interstitial O at the Σ3 (111)[1-10] symmetric tilt grain boundary in CsCl-type RhAl, one solute atom per 0.61 nm² by DFT (r2SCAN) (remark: not checked against measurements) => E_seg at the most stable site, relative to a bulk RhAl interstitial site (negative = bound) -1.27 eV